DFT results

[r²SCAN + transition-state theory] H_i in amorphous InGaZnO4 with a low mass density of 5.53 g/cm³, 168-atom model no. 8 (remark: a learned potential made the glass; the activation energy is too high, to judge by measurements): log10 of the defect diffusion coefficient in cm²/s for charge state +1 at 100 °C = -18.9, log10 of the defect diffusion coefficient in cm²/s for charge state +1 at 200 °C = -15.1, log10 of the defect diffusion coefficient in cm²/s for charge state +1 at 300 °C = -12.7, log10 of the defect diffusion coefficient in cm²/s for charge state +1 at 400 °C = -10.9